Simulation summary

crystal, symmetry, case, functional, remark, result
SiFCH₃(ads) on NiSi₂(111) with Si termination, -, -, rev-vdW-DF2, -, q_Bader(ads) 0.12 e; work function shift on adsorption at 1 adsorbate per 1.15 nm² -0.04 eV; harmonic ν_max of the adsorbate 3030 cm-1
wurtzite cadmium selenide, P6₃mc, yttrium dopant on a cadmium site (Y_Cd), HSE06 + a hydrogenic model with r2SCAN's band mass, "spin-orbit coupling matters here, and is left out; this method missed its lab check", (+/0) charge transition level above the VBM 1.57 eV; (+/0) charge transition level below the CBM 0.02 eV
TiN(001)/m-ZrO₂(010)/TiN(001) (+5.5 O/nm²), -, "Al on N's site (2.0 Å into the monoclinic ZrO2(010) from the electrode's outer plane; nearest its centre are Al at 0.0 Å, O at 1.8 Å and O at 1.8 Å) in a stack", PBEsol on r2SCAN geometries, atoms' shifts narrowly missed their lab check; one small model of the interface; includes a wider rearrangement of the stack; atoms move off their sites, "defect-induced initial-state Zr 3d core-level shift for one atom 2.9 Å from the defect center 0.37 eV; defect-induced initial-state Ti 2p core-level shift for one atom 2.9 Å from the defect center -0.18 eV; defect-induced initial-state Zr 3d core-level shift for one atom 3.0 Å from the defect center 0.11 eV; initial-state Ti 2p core-level shift (CLS) in binding energy due to the defect for a single atom at 3.1 Å from its centre (3rd highest in value of 3 inequivalent sites there) -0.38 eV; initial-state ΔBE(Ti 2p) due to the defect (single atom, 2nd highest ΔBE of 3 site types 3.1 Å from defect center) -0.21 eV; defect-induced initial-state Ti 2p binding-energy shift for one atom 3.1 Å from the defect center (highest value among 3 site types at that distance) -0.07 eV"
Si(100)-(2×1) with the dangling bond of every dimer atom saturated by one H, -, "O atom (in C3H6O2; bonded to H and C) of reacted EtCOOH (inserted into a surface Si-Si bond), areal coverage of 0.85 per square nanometer", HSE06 ΔSCF on r2SCAN+rVV10 geometries, other products may be lower, BE(O 1s) relative to E_vac of the surface prior to adsorption (single-line experimental calibration) 537.50 eV